Simulation summary

Within DFT-PBE, CuPt-type GaInP2 (-1% biaxial strain in the (0001) plane) is found to have a minimum optical phonon frequency ω_min at the Γ point (imaginary modes negative) of 64.07 cm^-1.

TiMoSi2 (No. 166) was studied in PET-OMat-S (machine-learned potential), where its elastic stiffness c44 equals 86.37 GPa, its Poisson's ratio (Voigt–Reuss–Hill average) equals 0.377, its aggregate compressional wave velocity V_P equals 5.807 km/s, its isotropic aggregate V_S equals 2.580 km/s and its Θ_D (elastic) equals 344.1 K.

Within MACE-MPA-0 (machine-learned potential), IrRhO4 (No. 31) (+2.25% uniaxial strain along [100]) is found to have a strain energy E_s of 5.922 meV atom⁻¹ and an axial stress under uniaxial loading (tensile positive) of 7.720 GPa.

Within DFT-PBEsol, ZrHf2CN2 (No. 12) (Immm order) is found to have an average volume per atom of 12 Å3/atom.